With HSE06 (relaxed in HSE06), we obtain for the fluorine-on-oxygen substitutional defect in amorphous indium-gallium-zinc oxide (In:Ga:Zn molar ratio of 1:3:2) (original local environment of the O site: 2 Ga at 1.84 and 2.01 Å, 2 Zn at 1.98 and 2.16 Å) (remark: a learned potential made the glass; not checked against measurements; one site in one model) an O vacancy filling energy relative to ½F2 (q = 0 empty, q = +1 filled, E_F at the CBM, negative if exothermic) of -3.76 eV and an O vacancy filling energy relative to ½F2 (q = +2 empty, q = +1 filled, E_F at the CBM, negative if exothermic) of -3.98 eV.